Within r2SCAN, intermetallic Sc2PdAu (No. 123) is found to have an electric field gradient (EFG) Vzz at gold nuclei of -3.09 ×10²¹ V/m², a ηQ(Au) of 0.00, an Au quadrupolar coupling constant CQ (absolute value) of 40.9 MHz and a highest pure quadrupole resonance frequency of gold of 20.5 MHz.
Ba2PmPaS6 (P21/c) was studied in r²SCAN+rVV10 (remark: 4f levels left out), where its DFT+SOC formation energy equals -2.301 eV atom⁻¹.
Within HSE06, a Nd-site vacancy in double perovskite Sr2NdTaO6 (remark: 4f levels left out) is found to have a (2+/3+) defect level above the top of the valence band of 0.91 eV, a (+/2+) defect level above the top of the valence band of 1.21 eV, a (+/2+) defect level below the bottom of the conduction band of 4.07 eV, a (0/+) defect level above the top of the valence band of 1.26 eV and a donor ionization energy (0/+) of 4.01 eV.
Within r2SCAN, La2Ir2In (C2/c) is found to have an electric field gradient (EFG) Vzz at iridium nuclei of 28.0 ×10²¹ V/m² and a ηQ(Ir) of 0.69.
Ba on Ag's site in BaAgSF (P4/nmm) (in the growth that favours it most) was studied in r²SCAN with HSE06 band edges (remark: further charges may be stable), where its midgap formation energy equals 2.30 eV.
Within r²SCAN+rVV10, rock-salt ThP (100)/hexagonal MoN (10-10) (remark: the work of separation and contact potential missed their lab checks) is found to have a contact potential difference Φ(ThP) − Φ(MoN) of -1.96 eV.
intermetallic Co3Rh2 (No. 71) was studied in r²SCAN + spin-orbit coupling, where its μ_orb of Rh (spins ∥ b) equals 0.056 μB and its local orbital moment on Rh for spin quantisation along the c axis equals 0.066 μB.
the niobium vanadium carbide NbVC2 (No. 166) was studied in r2SCAN, where its energy of the lowest plasmon mode equals 23.93 eV.
the iron nickel germanide Fe4NiGe2 (No. 166) was studied in r²SCAN + spin-orbit coupling, where its MAE density equals 0.31 MJ/m³, its MAE equals 0.041 meV per magnetic atom, its magnetic anisotropy field HK equals 0.55 T, its hardness parameter κ equals 0.44 and its theoretical (BH)_max equals 375 kJ/m³.
the zinc nickel oxide ZnNi4O5 (No. 71) was studied in r2SCAN, where its Curie–Weiss temperature equals -398 K.
C5H9GdN2O8 (No. 20) was studied in r²SCAN + spin-orbit coupling, where its MAE density equals 0.055 MJ/m³ and its MAE equals 0.090 meV per magnetic atom.
Within r²SCAN + spin-orbit coupling, p-type carriers in Sr3SeO6 (No. 14) (remark: The holes are so heavy that they may hop rather than move in bands, which the calculation assumes) is found to have a maximum PF/τ at room temperature of 9.5 ×10¹⁰ W/(m K² s) and a maximum PF/τ at 600 K of 12 ×10¹⁰ W/(m K² s).
Within r²SCAN + spin-orbit coupling, MgReF6 (R-3) is found to have a local orbital moment on Re for spin quantisation along the c axis of -0.201 μB, a local orbital moment on F for spin quantisation along the c axis of 0.007 μB, a Re orbital magnetic moment (spin quantization axis along a) of -0.203 μB and a F orbital magnetic moment (spin quantization axis along a) of 0.007 μB.
Within r²SCAN+rVV10, a Sb (0001) coating on wurtzite-structured GaN (10−10) (remark: this method failed its lab check) is found to have an ideal work of separation (W_sep) of 0.54 J m-2, a metal–substrate work of adhesion Wa (not exceeding 2σ_metal) of 0.43 J m-2 and an angle of contact of 0 °.
Within r2SCAN, Pd2Au2In3 (Cmmm) is found to have an Au quadrupolar coupling constant CQ (absolute value) of 139 MHz and a highest pure quadrupole resonance frequency of gold of 77.5 MHz.
Within HSE06, antisite N on the O site in glassy Al-O-N (42.9 at.% O and 14.3 at.% N, balance Al) (site-averaged, EF at the VBM, chemical potentials referenced to molecular N2 and O2) (remark: this method failed its lab check in oxides; a learned potential made the glass) is found to have a defect formation energy E_f in the 0 charge state of 5.24 eV and a defect formation energy E_f in the -1 charge state of 6.80 eV.
Vanadium at the Sn position in titanium tin oxide TiSn3O8 (No. 71) (Wyckoff position 2b at (0, 0.5, 0.5)) was studied in r²SCAN with HSE06 band edges, where its classical barrier for nonradiative electron capture in the +1 charge state equals 0.28 eV.
Within r²SCAN with HSE06 band edges, interstitial O in beta-Y2Si2O7 (C2/m) (in the growth that favours it most) (remark: further charges may be stable) is found to have a defect formation energy of the +2 charge state for EF at the valence band edge of -0.51 eV, a defect formation energy of the +1 charge state for EF at the valence band edge of 1.40 eV, a defect formation energy of the 0 charge state for EF at the valence band edge of 2.60 eV, a defect formation energy of the -1 charge state for EF at the valence band edge of 5.37 eV and a defect formation energy of the -2 charge state for EF at the valence band edge of 7.95 eV.
Within r2SCAN, intermetallic Ti2AuAl3 (No. 194) is found to have an electric field gradient (EFG) Vzz at gold nuclei of 3.76 ×10²¹ V/m² and a ηQ(Au) of 0.00.
Within HSE06, a pair made of Ge at the Ga position and an O-site vacancy in β-gallium sesquioxide (No. 12) (remark: shallow levels aren't counted) is found to have a lowest charge at which the defect is stable of -1 e.
Rh2Ir9Pt (P4/mmm) was studied in r2SCAN, where its electric field gradient (EFG) Vzz at platinum nuclei equals 1.00 ×10²¹ V/m² and its ηQ(Pt) equals 0.00.
Au-197 Mossbauer data on cesium gold antimonide Cs4AuSb (No. 15) was studied in r2SCAN, where its Au quadrupole splitting equals -1.65 mm/s, its electric field gradient (EFG) Vzz at gold nuclei equals -15.5 ×10²¹ V/m² and its ηQ(Au) equals 0.06.
Within r²SCAN + spin-orbit coupling, intermetallic Mn3Ir5 (No. 65) is found to have a MAE density of 3.50 MJ/m³, a MAE of 0.80 meV per magnetic atom, a magnetic anisotropy field HK of 40 T, a hardness parameter κ of 9.56 and a theoretical (BH)_max of 10 kJ/m³.
Within HSE06, a pair made of a Ga substitutional and a Sn substitutional in diamond cubic elemental silicon (No. 227) (remark: shallow levels aren't counted) is found to have a most positive stable net charge of 0 e.
Within HSE06 + spin-orbit coupling, p-type carriers in 4H-carborundum is found to have a Seebeck coefficient S at T = 600 K and doping concentration 1e+18 cm⁻³ of 692 uV/K, a Seebeck coefficient S at T = 600 K and doping concentration 1e+19 cm⁻³ of 494 uV/K, a Seebeck coefficient S at T = 600 K and doping concentration 1e+20 cm⁻³ of 298 uV/K and a Seebeck coefficient S at T = 600 K and doping concentration 1e+21 cm⁻³ of 119 uV/K.
Within r2SCAN, Au-197 Mossbauer data on NaAu(IO3)4 (No. 14) is found to have an Au quadrupole splitting of 0.72 mm/s, an electric field gradient (EFG) Vzz at gold nuclei of 6.73 ×10²¹ V/m² and a ηQ(Au) of 0.09.
P-type carriers in strontium hexaaluminate (SrAl12O19) was studied in r²SCAN + spin-orbit coupling, where its Seebeck coefficient S at room temperature and doping concentration 1e+18 cm⁻³ equals 568 uV/K, its Seebeck coefficient S at room temperature and doping concentration 1e+19 cm⁻³ equals 370 uV/K, its Seebeck coefficient S at room temperature and doping concentration 1e+20 cm⁻³ equals 172 uV/K and its Seebeck coefficient S at room temperature and doping concentration 1e+21 cm⁻³ equals 12 uV/K.
BaYAu2Ge2 (P-3m1) was studied in r2SCAN, where its Ge quadrupolar coupling constant CQ (absolute value) equals 4.47 MHz and its highest pure quadrupole resonance frequency of germanium equals 0.744 MHz.
N-type conduction in barium gallium aluminum selenide BaGaAlSe4 (No. 125) was studied in r²SCAN + spin-orbit coupling, where its maximum PF/τ at room temperature equals 3.1 ×10¹⁰ W/(m K² s) and its maximum PF/τ at 600 K equals 12 ×10¹⁰ W/(m K² s).
Pr2Ir2O7 (Fd-3m) was studied in r2SCAN, where its electric field gradient (EFG) Vzz at iridium nuclei equals -12.0 ×10²¹ V/m², its ηQ(Ir) equals 0.09, its Ir quadrupolar coupling constant CQ (absolute value) equals 236 MHz and its highest pure quadrupole resonance frequency of iridium equals 118 MHz.
Mn7FeO10Cl3 (No. 225) was studied in r2SCAN, where its mean combined spin moment of each Fe atom and the polarization it induces equals 4.64 μB.
Rb2IrBr2F4 (No. 139) was studied in r2SCAN, where its electric field gradient (EFG) Vzz at iridium nuclei equals -41.2 ×10²¹ V/m² and its ηQ(Ir) equals 0.00.